r2SCAN+U run on RaCo(SO4)2 [P-1] finished: energy separation to the next valence band of the same spin = 0.14 eV
DFT-r2SCAN run on RhPt2Zn4 [I4/mmm] finished: Pt–Zn nearest-neighbor distance = 2.59 Å, Rh–Zn nearest-neighbor distance = 2.59 Å
r2SCAN+rVV10 run on Ta3VSe8 [R-3m] finished: shear modulus = 21.7 GPa, elastic modulus (E) = 54.3 GPa, Poisson's ratio ν = 0.25, mass density = 7.50 g/cm3, K = 32.8 GPa, AU = 5.3
DFT-r2SCAN run on LaAu5Al2 [Immm] finished: ΔEf = -0.6 eV atom⁻¹